Computed values

We ran PBE on triclinic Ba$_3$MoB$_2$O$_9$ in P1, no. 1 and found that its magnetization M is 0.00 μ_B/atom.

When Na3Mn2OsH9 in R32 is calculated with r2SCAN+rVV10, the magnetization M is 0.00 μ_B/atom.